First-principles data

crystal  space group  method  result
Ca1 Co3 Cu5  Imm2  r2SCAN meta-GGA  density ρ 7.35 g/cm^3; decomposition energy (negative if stable) 122 meV atom⁻¹; cohesive energy 3.93 eV/atom; N(E_F) 0.55 per eV per atom
CuSc2O4  P21/c  r2SCAN meta-GGA  ΔE_f -2.92 eV/atom